First-principles data

In4GeS3 (space group I4/mmm, tetragonal), under an applied pressure of 1 GPa by MGGAC => calculated band gap 0.00 eV
ordered Sn0.5Si2.5N4 (space group Pm, monoclinic) by PET-OMat-S (machine-learned potential) => volume 11.5 Å³/atom
ordered Sn0.5Si0.5N (space group Ima2, orthorhombic) by DFT-HSE06 => calculated smallest direct gap 2.236 eV
MnFe5Ga6 (space group Immm, orthorhombic) by PET-OMat-S (machine-learned potential) (remark: not the ground state) => volume 12.9 Å³/atom